Calculated properties

Formula, System, Functional, Remark, Stable charge state at the VBM of 4H-SiC [e], Most stable charge state when EF lies at the CBM of 4H-SiC [e]
V_O+N near the SiO2/4H-SiC polar-face interfaces, "in a-SiO2 0.7 Å from interface 2, the C-face 4H-SiC(000-1)/a-SiO2 interface", TASK, one site in one model; shallow levels aren't counted, 1, -1